DFT results

LiSCN in Cmcm by r2SCAN+rVV10 => lowest optical phonon frequency 9 cm-1, frequency of the highest optical mode at the Γ point (LO–TO splitting included) 2128 cm-1, total hyperbolic bandwidth 253 cm-1, wavenumber of the lowest infrared-active vibration 177 cm-1
Ca3Cu2N3 in I4/mmm by r2SCAN => formation energy -0.68 eV/atom
Re2C in P6_3/mmc by PBEsol => minimum plasma frequency over all directions 5.07 eV, max. eigenvalue of the ω_p tensor 8.04 eV, √⟨v_F²⟩ 8.37 10⁵ m/s, ρλ 10.8 10⁻¹⁶ Ω m², minimum ρλ over the transport axes 6.6 10⁻¹⁶ Ω m², resistivity–mean free path product along the least favorable axis 15.8 10⁻¹⁶ Ω m²
Re2BeAlSi2 in Amm2 by r2SCAN (remark: the magnetic order is undecided) => magnetic moment 0.04 μ_B/atom
La2MgGe2 in P4/mbm by r2SCAN+rVV10 => mean atomic volume 25.9 Å3/atom
RbLiZnO2 in I-4m2 by PBEsol, with HSE06's band energies => momentum relaxation time τ_m of electrons 11 fs, electron mobility μ_e along the most favorable axis, from full electron–phonon matrix elements 54 cm² V⁻¹ s⁻¹, electron density-of-states effective mass (HSE06) 0.35 m0, electron mobility weighted by the density-of-states effective mass to the power 3/2 11 cm² V⁻¹ s⁻¹, electron mobility along [001] (tetragonal) or [0001] (trigonal or hexagonal) 51 cm² V⁻¹ s⁻¹, electron mobility perpendicular to the c axis in a tetragonal, trigonal or hexagonal crystal 54 cm² V⁻¹ s⁻¹
TlSCN in Pbcm by DD-r2SCANH with spin-orbit coupling => calculated bandgap 3.19 eV
BaPtBi in P6_3/mmc by r2SCAN => mean atomic volume 31.4 Å3/atom
CsCuMgTe2 in P2/m by r2SCAN+rVV10 => magnetic moment 0.00 μ_B/atom
RbCl3 in R-3m by HSE06 => calculated smallest direct band-gap energy E_g,dir 3.99 eV
Rb6Cd8O11 in P2_1/c by r2SCAN => magnetic moment 0.00 μ_B/atom
Pb2(CO3)F2 in Cm by r2SCAN+rVV10 => mean atomic volume 14.3 Å3/atom
Cs2Rb2CdP2 in R-3m, element: Rb by PET-OMAD, harmonic (on a structure that the potential relaxed and DFT didn't) => lowest zone-center optical phonon frequency (MLIP, imaginary shown as negative) 30 cm-1, maximum phonon frequency at Γ from a machine-learned interatomic potential (no NAC) 342 cm-1, phonon ω_min over cell-doubling q (ML potential, < 0 if imaginary) 17 cm-1, most negative phonon frequency (MLIP, 0 if no imaginary modes) 0 cm-1, upper limit of the phonon spectrum predicted by an ML potential 363 cm-1, mean phonon frequency ⟨ω⟩ (MLIP) 95 cm-1
Pd2In3 in P-3m1, wavelength: 633, thickness: 10 by PBEsol, for the best-conducting or the mean polarisation (remark: above a zero of ε1 at 1.31 eV that is too damped to count) => E_pl of the lowest plasmon mode (best-conducting or average polarization) 11.74 eV
LiNi2Ge2 in P-3m1 by r2SCAN => intrinsic resistivity at 300 K 10.2 μΩ-cm
HfIr6Ga in Fm-3m by r2SCAN => magnetic moment 0.00 μ_B/atom
Tl2CdSnTe4 in I-42m by HSE06 => calculated bandgap 0.76 eV
KCu4P2 in R-3m by PBE => magnetic moment 0.00 μ_B/atom
AgAlGeSe4 in I-4 by r2SCAN+rVV10 => formation energy -0.50 eV/atom
RbNaMg2H6 in Fm-3m by r2SCAN => magnetic moment 0.00 μ_B/atom
RaMgCl4 in I4_1/a by r2SCAN+rVV10 => mean atomic volume 29.7 Å3/atom
Zr2Pd2GaBi in I-42d by r2SCAN => formation energy -0.72 eV/atom
RbGeBrCl2 in Pna21 by r2SCAN => theoretical density 3.18 g/cm3, formation energy with respect to competing phases 29 meV atom⁻¹, cohesive energy 3.09 eV/atom
Sr14Sn3As12 in R3 by HSE06 => calculated smallest direct band-gap energy E_g,dir 1.52 eV, calculated band gap including spin-orbit coupling 1.47 eV